Relaxed structures from a DFT study of the gas-phase ligand exchange Ta(C2H5)F4 + Zn(C2H5)2 → Ta(C2H5)2F3 + Zn(C2H5)F

They can include metastable forms and fragments. Learned potentials proposed many of the starting structures.

A free molecule (4 C, 3 F, 10 H and 1 Ta atoms, singlet), relaxed in ωB97X-D3(BJ):
18
pbc="F F F"
Ta -0.507 0.869 -0.002
C 0.791 -0.39 -1.159
H 0.273 -1.327 -1.42
H 1.685 -0.643 -0.566
C 1.168 0.406 -2.417
H 0.279 0.663 -3.018
H 1.683 1.347 -2.162
H 1.845 -0.164 -3.075
C -1.129 0.163 1.908
H -2.222 0.044 1.962
H -0.797 0.822 2.725
C -0.412 -1.198 1.955
H -0.66 -1.752 2.874
H 0.685 -1.087 1.937
H -0.701 -1.85 1.111
F 1.036 1.596 0.815
F -1.032 2.526 -0.696
F -1.985 -0.024 -0.772

The reactants' complex (6 C, 4 F, 15 H, 1 Ta and 1 Zn atoms, singlet), relaxed in ωB97X-D3(BJ):
27
pbc="F F F"
Ta -0.772 -0.814 -1.102
C 0.464 -1.038 -2.818
H -0.148 -0.699 -3.674
H 0.617 -2.124 -2.956
C 1.799 -0.287 -2.754
H 2.424 -0.654 -1.927
H 1.644 0.792 -2.597
H 2.369 -0.41 -3.689
F -1.157 -2.609 -0.729
F -2.4 -0.623 -2.02
F -0.625 1.092 -1.008
F 0.726 -0.901 0.089
Zn -0.533 0.778 1.417
C 0.801 2.03 2.082
H 1.222 1.642 3.026
H 0.309 2.983 2.343
C 1.924 2.273 1.061
H 2.685 2.977 1.441
H 1.534 2.693 0.119
H 2.447 1.338 0.8
C -2.116 -0.457 1.239
H -2.832 0.278 1.656
H -2.692 -0.79 0.354
C -1.957 -1.636 2.215
H -1.252 -2.389 1.833
H -2.914 -2.149 2.408
H -1.568 -1.299 3.191
